Computed values

According to DFT-PBE, a thin (100)-oriented layer of ordered NiGe0.5Si0.5 (approximately 9 Å thick) has a workfunction of 4.7 eV.
According to DFT-PBEsol, monoclinic ordered K0.5Li0.5TaO3 (space group C2, #5) has a Ta–neighbour distance averaged over the 6 closest atoms of 1.994 Å.
According to RPBE, the (110) facet of zircon (O4SiZr) (t_film = 7.1 Å) has an E_vac − E_VBM of 7.5 eV.
At the PBE+D3(BJ) level, a 2D form of 2H-NbS2 (space group P6_3/mmc, #194) (3L) shows an energy of cleavage of 0.5 J m⁻².
According to WC, the (11-20) surface of Ga2AlP3 (space group P3m1) (5.7 Å film) has an E_vac − E_VBM of 5.4 eV.
At the DFT-PBE level, the (100) surface of SrCaTi2O6 (space group I-42m) (8.2 Å film) shows an E_vac − E_VBM of 6.1 eV.
According to PET-MAD-S 1.6 (machine-learned potential), Nb substituting for Ta in TaWS4 (space group P-6m2) (1 in 4) (remark: doubtful: it includes the strain energy of another functional's geometry) has a substitution energy E_sub of 0.0 eV.
At the DFT (r2SCAN) level, a tetragonal LaPd2Sb2(100) slab (space group P4/nmm, #129) (t_film = 6.9 Å) shows an electronic density of states near the Fermi level (within about 0.2 eV) of 0.452 states/eV per atom.
At the DFT-PBEsol level, the (110) surface of full-Heusler Co2ZrGa (space group Fm-3m) (4.2 Å film) shows a net magnetic moment μ of 0.0 Bohr magnetons per atom.
At the r²SCAN+D3(BJ) level, a Br_Te center (site 3 of 4) in orthorhombic ordered W0.75Mo0.25Te2 (space group Pmm2, #25) (on 1 of 16 sublattice sites) shows a lattice constant a of 3.527 Å, a lattice constant b of 14.20 Å, a cell parameter along the c axis of 6.076 Å, a mean distance between the dopant and its 3 nearest neighbours of 2.617 Å and a relative change in volume per atom of -0.532 %.
According to PET-OMat-S (machine-learned potential), triclinic Cd3In3Zn2 (space group P1, #1) has an atomic volume of 23 Å³/atom.
According to DFT-PBEsol, a rhombohedral ordered In0.75Ga0.25P(11-20) slab (space group R3m, #160) (t_film = 4.1 Å) has a mean NN distance of 2.414 Å, a distance between the top and bottom atomic planes of the slab of 2.643 Å and a closest atom–atom distance of 2.287 Å.
According to DFT (LDA), a sheet of TlGaSSe (remark: doubtful) has an electron affinity of 5.0 eV.
According to DFT-PBE, an orthorhombic ordered Mg0.25Cd0.25Zn0.5O(010) slab (space group Amm2, #38) (t_film = 8.0 Å) has a workfunction of 5.0 eV.
According to DFT (LDA), a rhombohedral Mo2Nb2W(0001) slab (space group R-3m, #166) (t_film = 9.2 Å) has an electronic density of states near the Fermi level (within about 0.2 eV) of 0.888 states/eV per atom.
At the hybrid DFT (HSE06) level, a S_Se center in a sheet of Sb2SeTe2 (on 1 of 7 sublattice sites) (remark: doubtful) shows an E_vac − E_VBM of 5.4 eV.